- hexagonal CdPtO3 in P6322, #182: HSE06 magnetic moment 0.00 μB per atom
- orthorhombic NpCoB4 in Cmmm, #65: r²SCAN magnetic moment 0.00 μB per atom
- orthorhombic RbCdAs in Cmcm, #63: HSEsol magnetic moment 0.00 μB per atom
- KMn2SbO in I4mm: r²SCAN magnetic moment 0.00 μB per atom